crystal, symmetry, case, functional, remark, result, measured
NbW3S5Se3, P3m1, "neutral Nb-on-W antisite (site 3 of 3), 36-atom cell, from the pure elements", r2SCAN+D3(BJ), -, energy of formation -0.94 eV, -
Mo8Cr intermetallic, "I4/mmm, tetragonal", -, PBEsol, -, formation energy per atom 0.03 eV/atom, -
F1 In1 O4 W1, "C2/m, monoclinic", -, HSE06, -, lattice parameter along the a axis 9.277 Å; lattice constant b 7.111 Å; lattice parameter c 8.800 Å, -
Ba2CaRuO6 (barium calcium ruthenium oxide), "Fm-3m, cubic", -, OFR2, not the ground state, mean density of states in a window of roughly ±0.4 eV centred on E_F 0.367 states/eV per atom; spin polarisation of the electronic states near the Fermi level 78.99 %; maximum atom-resolved spin moment 1.261 μ_B, -
Ru3Co, P63/mmc, "(0001) surface, 8.3 Å film", vdW-DF-C09, -, calculated E_g 0.00 eV, -
Fe4Rh5Cu intermetallic, "P4/mmm, tetragonal", "(101)-oriented surface, 5.8 Å thick layer", HISS, -, calculated E_g 0.00 eV, -
NbPd6Cu intermetallic, "P4/mmm, tetragonal", "substitutional Co impurity at the Cu site (Co_{Cu}), 1/4 substitution", SevenNet-l3i5 (machine-learned potential), -, substitution energy 0.89 eV, -
InGa4As5 (indium gallium arsenide), "Cm, monoclinic", "(010)-oriented surface, 4.1 Å thick layer", r2SCAN, -, calculated minimum direct band gap 2.034 eV, "Ga0.8In0.2As (alloy, F-43m): band gap = 1.13 eV (film, 300 K, direct, epitaxial single crystal on (100) GaAs, n = 1e17 to 1e18 cm-3, electroreflectance)"
In2Se (indium selenide), "P63/mmc, hexagonal", "(0001)-oriented surface, 5.6 Å thick layer", LDA, -, ionization energy 4.87 eV, -
Fe7Ir intermetallic, "I4/mmm, tetragonal", -, r2SCAN, -, lattice parameter along the a axis 4.119 Å; lattice parameter c 11.54 Å; ρ 9.886 g cm⁻³; avg. NN distance r_NN 2.495 Å; minimum distance between any two atoms 2.482 Å, -
NbAlC, P4/nmm, "(110) surface, 8.9 Å film", r2SCAN+rVV10, -, surface energy 1.50 J/m², -
C3 N3 Si2 Ti8, "P-3m1, trigonal", "substitutional Zr impurity at the Ti site (Zr_{Ti}) (next to 6 N), 4.17% Zr-doped", r2SCAN, -, mean density of states in a window of roughly ±0.4 eV centred on E_F 0.314 states/eV per atom, -
V5Co intermetallic, "Cmmm, orthorhombic", "(010)-oriented surface, 6.1 Å thick layer", HSE06, -, E_vac − E_F 4.98 eV, -
Ag3Sn intermetallic, "I4/mmm, tetragonal", "substitutional Zn impurity at the Ag site (Zn_{Ag}) (site 1 of 2), 1/24 substitution", TM, -, mean density of states in a window of roughly ±0.4 eV centred on E_F 0.307 states/eV per atom, -
Ga1 In1 P1 Sb1, "Pmm2, orthorhombic", "neutral Ga vacancy (V_{Ga}) (next to 2 P and 2 Sb), 32-atom supercell", r2SCAN, -, mean radial shift ⟨Δr⟩ of the defect's first neighbours (negative if inward) -0.224 Å; largest displacement of a host atom 0.472 Å, -
Ti2CuAl3 intermetallic, "P3m1, trigonal", -, LDA, -, mean density of states in a window of roughly ±0.4 eV centred on E_F 0.722 states/eV per atom, -